At the r²SCAN level, SrCuSbOSe2 in P21/m, no. 11 shows a hole effective mass along b of 1.5 m0, a hole band mass in a direction inclined at 11° to [100] of 2.8 m0 and a hole effective mass at 11° from the c* axis of 6.6 m0. According to GW (G0W0 from r²SCAN), SeS2 in C2 has a calculated Eg^dir of 2.78 eV, a quasi-particle pole strength at the valence band top of 0.75, a Z factor at the conduction band edge of 0.77, a calculated energy gap including spin-orbit interaction of 2.57 eV and a calculated lowest direct bandgap including spin-orbit interaction of 2.68 eV.